DFT results

Hf(MeCp)(CH3) adsorbed on Hf/N-terminated HfN(100); rev-vdW-DF2; shortest bond from adsorbate Hf to surface N: 2.11 Å; shortest bond from adsorbate Hf to surface Hf: 3.09 Å; shortest bond from adsorbate C to surface Hf: 2.52 Å; longest Hf-C bond length within the adsorbate: 2.56 Å; longest C-C bond length within the adsorbate: 1.50 Å